Crystal & Case & Functional & Remark & Result \\
\hline
an O vacancy with added 2 H near the interface of amorphous Al2O3 on amorphous InGa3Zn2O8 & 0.8 Å into the amorphous InGa3Zn2O8 from interface 2 & DFT-r2SCAN & one site in one model; the passivant doesn't stay bonded at the defect; this method missed its lab check & O-H bond length (charge state +4) 0.986 Å; harmonic O-H stretch wavenumber (charge state +4) 3324 cm-1; anharmonic O-H stretch wavenumber (charge state +4) 3019 cm-1; harmonic O-D stretch wavenumber (charge state +4) 2420 cm-1; anharmonic O-D stretch wavenumber (charge state +4) 2261 cm-1 \\
H-decorated O vacancy near the interface of amorphous SiO$_{2}$ on amorphous InGaZnO$_{4}$ (interface model 2) & 2.1 Å into the a-InGaZnO$_{4}$ from interface 2 & DFT-r2SCAN & one site in one model; the passivant doesn't stay bonded at the defect; its depth differs with its charge; this method missed its lab check & O-H bond length (charge state +3) 1.003 Å; harmonic O-H stretch wavenumber (charge state +3) 2958 cm-1; anharmonic O-H stretch wavenumber (charge state +3) 2514 cm-1; harmonic O-D stretch wavenumber (charge state +3) 2154 cm-1; anharmonic O-D stretch wavenumber (charge state +3) 1927 cm-1 \\
Ge_In-H complex near the a-HfO$_{2}$/a-In$_{3}$GaZn$_{2}$O$_{8}$ interface & 3.3 Å into the a-In$_{3}$GaZn$_{2}$O$_{8}$ from interface 1 & DFT-r2SCAN & one site in one model; its depth differs with its charge; this method missed its lab check & O-H bond length (charge state +2) 0.978 Å; harmonic O-H stretch wavenumber (charge state +2) 3515 cm-1; anharmonic O-H stretch wavenumber (charge state +2) 3287 cm-1; harmonic O-D stretch wavenumber (charge state +2) 2559 cm-1; anharmonic O-D stretch wavenumber (charge state +2) 2439 cm-1 \\
complex of one oxygen vacancy and one added hydrogen atom near the boundary between an amorphous Al$_{2}$O$_{3}$ film and bixbyite-phase In$_{2}$O$_{3}$(001) & 5.2 Å into the a-Al$_{2}$O$_{3}$ from interface 1 & DFT-r2SCAN & one site in one model; the passivant doesn't stay bonded at the defect; this method missed its lab check & O-H bond length (charge state +3) 0.965 Å; harmonic O-H stretch wavenumber (charge state +3) 3699 cm-1; anharmonic O-H stretch wavenumber (charge state +3) 3485 cm-1; harmonic O-D stretch wavenumber (charge state +3) 2693 cm-1; anharmonic O-D stretch wavenumber (charge state +3) 2579 cm-1 \\
oxygen vacancy with incorporated hydrogen near the interface between amorphous HfO$_{2}$ and the amorphous InGaZnO$_{4}$ beneath it & 1.9 Å into the a-HfO$_{2}$ from interface 1 & DFT-r2SCAN & one site in one model; the passivant doesn't stay bonded at the defect; this method missed its lab check & O-H bond length (charge state +3) 1.007 Å; harmonic O-H stretch wavenumber (charge state +3) 2807 cm-1; anharmonic O-H stretch wavenumber (charge state +3) 2301 cm-1; harmonic O-D stretch wavenumber (charge state +3) 2044 cm-1; anharmonic O-D stretch wavenumber (charge state +3) 1778 cm-1 \\
Al_Zn-H complex near the a-HfO$_{2}$/a-InGaZn$_{4}$O$_{7}$ interface & 6.8 Å into the a-InGaZn$_{4}$O$_{7}$ from interface 1 & DFT-r2SCAN & one site in one model; this method missed its lab check & O-H bond length (charge state +2) 0.971 Å; harmonic O-H stretch wavenumber (charge state +2) 3646 cm-1; anharmonic O-H stretch wavenumber (charge state +2) 3455 cm-1; harmonic O-D stretch wavenumber (charge state +2) 2654 cm-1; anharmonic O-D stretch wavenumber (charge state +2) 2553 cm-1 \\
Si dangling bond (backed by three O) with added OH near the interface of SiO2 on the polar faces of 4H-SiC & 4.6 Å into the a-SiO$_{2}$ from interface 1, (0001) Si face of 4H-SiC in contact with SiO$_{2}$ & DFT-r2SCAN & one site in one model; this method missed its lab check & O-H bond length (charge state 0) 0.967 Å; harmonic O-H stretch wavenumber (charge state 0) 3675 cm-1; anharmonic O-H stretch wavenumber (charge state 0) 3451 cm-1; harmonic O-D stretch wavenumber (charge state 0) 2675 cm-1; anharmonic O-D stretch wavenumber (charge state 0) 2557 cm-1 \\
V_O with 2 added H near the a-Al$_{2}$O$_{3}$/a-InGaZnO$_{4}$ interface & 2.0 Å into the a-Al$_{2}$O$_{3}$ from interface 1 & DFT-r2SCAN & one site in one model; the passivant doesn't stay bonded at the defect; its depth differs with its charge; this method missed its lab check & O-H bond length (charge state +4) 0.998 Å; harmonic O-H stretch wavenumber (charge state +4) 3041 cm-1; anharmonic O-H stretch wavenumber (charge state +4) 2654 cm-1; harmonic O-D stretch wavenumber (charge state +4) 2214 cm-1; anharmonic O-D stretch wavenumber (charge state +4) 2013 cm-1 \\
gaseous HONO⁻ & doublet, anion of: nitrous acid & ωB97X-D3(BJ) & - & O-H bond length 0.968 Å; shortest N-O bond length 1.255 Å; longest N-O bond length 1.569 Å \\
O dangling bond (back-bonded to two Al atoms) with added H near the amorphous Al$_{2}$O$_{3}$/monolayer WSe$_{2}$ interface & 1.5 Å into the a-Al$_{2}$O$_{3}$ from interface 1 & r²SCAN+rVV10 & one site in one model; this method missed its lab check & O-H bond length (charge state 0) 0.971 Å; harmonic O-H stretch wavenumber (charge state 0) 3609 cm-1; anharmonic O-H stretch wavenumber (charge state 0) 3374 cm-1; harmonic O-D stretch wavenumber (charge state 0) 2628 cm-1; anharmonic O-D stretch wavenumber (charge state 0) 2503 cm-1 \\
V_O with 2 added H near the a-HfO$_{2}$/a-InGa$_{3}$Zn$_{2}$O$_{8}$ interface & 2.5 Å into the a-InGa$_{3}$Zn$_{2}$O$_{8}$ from interface 1 & DFT-r2SCAN & one site in one model; the passivant doesn't stay bonded at the defect; this method missed its lab check & O-H bond length (charge state +4) 0.980 Å; harmonic O-H stretch wavenumber (charge state +4) 3394 cm-1; anharmonic O-H stretch wavenumber (charge state +4) 3094 cm-1; harmonic O-D stretch wavenumber (charge state +4) 2471 cm-1; anharmonic O-D stretch wavenumber (charge state +4) 2314 cm-1 \\
O dangling bond (backed by one Si) with added H near the interface of SiO2 on Si(001) & 4.0 Å into the a-SiO$_{2}$ from interface 1 & DFT-r2SCAN & one site in one model; this method missed its lab check & O-H bond length (charge state 0) 0.963 Å; harmonic O-H stretch wavenumber (charge state 0) 3777 cm-1; anharmonic O-H stretch wavenumber (charge state 0) 3592 cm-1; harmonic O-D stretch wavenumber (charge state 0) 2749 cm-1; anharmonic O-D stretch wavenumber (charge state 0) 2651 cm-1 \\